Calculated properties

low-density non-crystalline InGaZnO₄ (mass density 5.53 g/cm³), O atom (bonded to 2 In and 1 Ga; 3.12 Å from the defect) at interstitial H (charge -1; as a hydroxyl; nearest metals Ga at 2.6 Å, Ga at 2.7 Å, Zn at 2.8 Å, In at 2.9 Å and In at 3.0 Å); HSE06 on r2SCAN geometries (remark: such values missed their lab check; a learned potential made the glass; metals trap two of the electrons, and in HSE06 such forms are almost never as stable as charge +1; includes a lasting rearrangement of the glass); ¹⁷O quadrupole coupling C_Q (eQV_zz/h): 3.95 MHz